DFT results

Task: estimate the RPBE at r2SCAN's lattice result for the C_Si–C_N complex in β-Si3N4 (charge +2, C1 but nearly Cs symmetry).
Answer: mean distance from C to 2 N neighbours (for the defect's C with the shorter distance to its nearest N) 1.375 Å and bond length C-N (the 3rd shortest at the defect) 1.446 Å